Ca$_3$Cl$_3$P perovskite
functional: DFT (LDA)
theoretical band-gap energy: 1.46 eV

Sc5Si2Te2, (001) film, about 11 Å thick (on the ordered crystal's own axes)
functional: HISS
theoretical band-gap energy: 0.00 eV

Li2IrCl6 [R-3], sheet, 1 layer
functional: rMS-RPBEl
theoretical band-gap energy: 0.00 eV

Al$_5$CoNiTi [I4mm, No. 107]
functional: DFT-HSE06
theoretical band-gap energy: 0.00 eV

Hf$_2$S$_3$Se$_3$V [Cm, No. 8], two-dimensional structure, 1 layer
functional: HSE06+D3(BJ)
remark: doubtful
theoretical band-gap energy: 0.44 eV

CrV$_8$(101) surface [I4/mmm, No. 139], 5.6 Å film
functional: DFT-PBEsol
theoretical band-gap energy: 0.00 eV

S$_3$Ta$_2$(110) surface [P2$_1$/m, No. 11], 11.4 Å film
functional: DFT-HSE06
remark: doubtful: the gap is so narrow that the bands may be crossed or inverted
theoretical band-gap energy: 0.14 eV

AcHO$_2$(100) surface [P2$_1$/m, No. 11], 8.7 Å film
functional: DFT-HSE06
theoretical band-gap energy: 4.17 eV